Compound; Functional; Remark; Result
the gas-phase reaction Ti2Br8 → 2 TiBr4; ωB97M-V//PBE0-D3(BJ); not checked against measurements; dissociation enthalpy at 298 K 13.1 kJ/mol
the gas-phase reaction [AgMe]2 → 2 AgMe; ωB97M-V//PBE0-D3(BJ); not checked against measurements; "dissociation enthalpy at 298 K 78.1 kJ/mol; Gibbs energy of reaction at 298 K and 1 bar 44 kJ/mol; Gibbs energy of reaction at 500 K and 1 bar 19 kJ/mol; Gibbs energy of reaction at 700 K and 1 bar -6 kJ/mol"